crystal	theory	mean AM spin splitting at the HSE06 level [eV]
double perovskite IrLa2LiO6	a test of r2SCAN's magnetic order (no splitting calculated)	0.000